{"formula": "RbPdHBr₆", "sg": "P1̄, triclinic", "xc": "r2SCAN+rVV10", "electron density of states mass [m_e]": 1.6, "effective density of conduction states at 300 K [per cm³]": 4.9e+19, "distance to the next conduction band [eV]": 0.35, "hole mass [m_e]": 1.7, "hole density of states mass [m_e]": 4.5, "effective density of valence states at 300 K [per cm³]": 2.4e+20}
{"formula": "Pu₂H₄Se", "sg": "R3̄m, rhombohedral", "xc": "DFT (r2SCAN)", "electron density of states mass [m_e]": 3.2, "effective density of conduction states at 300 K [per cm³]": 1.5e+20, "distance to the next conduction band of its spin [eV]": 0.44, "hole mass [m_e]": 7.3, "hole density of states mass [m_e]": 17, "effective density of valence states at 300 K [per cm³]": 1.7e+21}
{"formula": "K₃Sc₃US₈", "sg": "R3̄m, rhombohedral", "xc": "r2SCAN+rVV10", "electron density of states mass [m_e]": 8.3, "effective density of conduction states at 300 K [per cm³]": 6e+20, "distance to the next conduction band of its spin [eV]": 0.19, "hole mass [m_e]": 17, "hole density of states mass [m_e]": 11, "effective density of valence states at 300 K [per cm³]": 9e+20}
{"formula": "C₈H₁₄N₄NiO₈", "sg": "C2/c, monoclinic", "xc": "r2SCAN+rVV10", "electron density of states mass [m_e]": 3.1, "effective density of conduction states at 300 K [per cm³]": 1.4e+20, "distance to the next conduction band of its spin [eV]": 0.00, "distance to the conduction bottom of the other spin [eV]": 0.10, "hole mass [m_e]": 12, "hole density of states mass [m_e]": 6.1}
{"formula": "BaSrTiSe₄", "sg": "P2₁/m, monoclinic", "xc": "r2SCAN+rVV10", "electron density of states mass [m_e]": 2.7, "effective density of conduction states at 300 K [per cm³]": 1.1e+20, "distance to the next conduction band [eV]": 0.15, "hole mass [m_e]": 1.0, "hole density of states mass [m_e]": 3.4, "effective density of valence states at 300 K [per cm³]": 1.6e+20}
{"formula": "Na₂ZnS₂", "sg": "Ibam, orthorhombic", "xc": "DFT (r2SCAN)", "electron density of states mass [m_e]": 0.28, "effective density of conduction states at 300 K [per cm³]": 3.6e+18, "distance to the next conduction band [eV]": 1.23, "hole mass [m_e]": 1.7, "hole density of states mass [m_e]": 2.4, "effective density of valence states at 300 K [per cm³]": 9.3e+19}
{"formula": "NaAmPO4", "sg": "P3m1", "xc": "DFT (r2SCAN)", "electron density of states mass [m_e]": 0.26, "effective density of conduction states at 300 K [per cm³]": 3.4e+18, "distance to the next conduction band of its spin [eV]": 1.67, "distance to the conduction bottom of the other spin [eV]": 0.57, "hole mass [m_e]": 48, "hole density of states mass [m_e]": 27}
{"formula": "Er2HfS5", "sg": "Pnma", "xc": "DFT (r2SCAN)", "electron density of states mass [m_e]": 0.78, "effective density of conduction states at 300 K [per cm³]": 1.7e+19, "distance to the next conduction band [eV]": 0.34, "hole mass [m_e]": 0.74, "hole density of states mass [m_e]": 0.72, "effective density of valence states at 300 K [per cm³]": 1.5e+19}
{"formula": "GaAm₃O₆", "sg": "Cmc2₁, orthorhombic", "xc": "DFT (r2SCAN)", "electron density of states mass [m_e]": 21, "effective density of conduction states at 300 K [per cm³]": 2.3e+21, "distance to the next conduction band of its spin [eV]": 0.00, "distance to the conduction bottom of the other spin [eV]": 1.27, "hole mass [m_e]": 3.5, "hole density of states mass [m_e]": 2.1}
{"formula": "Tl₂MnNp₂S₆", "sg": "C2/m, monoclinic", "xc": "r2SCAN+rVV10", "electron density of states mass [m_e]": 13, "effective density of conduction states at 300 K [per cm³]": 1.2e+21, "distance to the next conduction band of its spin [eV]": 0.00, "hole mass [m_e]": 4.7, "hole density of states mass [m_e]": 6.2, "effective density of valence states at 300 K [per cm³]": 3.9e+20}
{"formula": "LiSbTe3O12", "sg": "P2", "xc": "DFT (r2SCAN)", "electron density of states mass [m_e]": 0.46, "effective density of conduction states at 300 K [per cm³]": 7.7e+18, "distance to the next conduction band [eV]": 1.75, "hole mass [m_e]": 3.3, "hole density of states mass [m_e]": 4.6, "effective density of valence states at 300 K [per cm³]": 2.5e+20}
{"formula": "Mn5Si2O10", "sg": "P21/c", "xc": "r2SCAN+U", "electron density of states mass [m_e]": 6.4, "effective density of conduction states at 300 K [per cm³]": 4.1e+20, "distance to the next conduction band of its spin [eV]": 0.01, "hole mass [m_e]": 9.4, "hole density of states mass [m_e]": 12, "effective density of valence states at 300 K [per cm³]": 1e+21}
{"formula": "Ca₄CmO(BO₃)₃", "sg": "Cm, monoclinic", "xc": "DFT (r2SCAN)", "electron density of states mass [m_e]": 1.7, "effective density of conduction states at 300 K [per cm³]": 5.7e+19, "distance to the next conduction band of its spin [eV]": 0.05, "hole mass [m_e]": 25, "hole density of states mass [m_e]": 15, "effective density of valence states at 300 K [per cm³]": 1.4e+21}
{"formula": "CaLa2MoO6", "sg": "P21/c", "xc": "r2SCAN+U", "electron density of states mass [m_e]": 16, "effective density of conduction states at 300 K [per cm³]": 1.6e+21, "distance to the next conduction band of its spin [eV]": 0.00, "hole mass [m_e]": 8.4, "hole density of states mass [m_e]": 8.6, "effective density of valence states at 300 K [per cm³]": 6.3e+20}
{"formula": "RbAl₃P₆O₂₀", "sg": "C222₁, orthorhombic", "xc": "DFT (r2SCAN)", "electron density of states mass [m_e]": 0.52, "effective density of conduction states at 300 K [per cm³]": 9.4e+18, "distance to the next conduction band [eV]": 0.95, "hole mass [m_e]": 8.1, "hole density of states mass [m_e]": 11, "effective density of valence states at 300 K [per cm³]": 8.9e+20}
{"formula": "CsBaAsSe₄", "sg": "P2₁/m, monoclinic", "xc": "r2SCAN+rVV10", "electron density of states mass [m_e]": 0.73, "effective density of conduction states at 300 K [per cm³]": 1.6e+19, "distance to the next conduction band [eV]": 0.50, "hole mass [m_e]": 0.87, "hole density of states mass [m_e]": 2.1, "effective density of valence states at 300 K [per cm³]": 7.8e+19}